DFT results

| Formula | System | Method | Remark | Dissociation energy to interstitial H 4.9 Å inside the GaN, Fermi level at the bottom of the GaN conduction band [eV] |
|---|---|---|---|---|
| C on Ga's site with added H near the interface of Si3N4 on the polar faces of GaN | depth 0.5 Å in the GaN, Ga-polar (0001) face against Si3N4, interface 1 | r2SCAN meta-GGA | one site in one model; includes a wider rearrangement of the stack; not checked against measurements | 2.67 |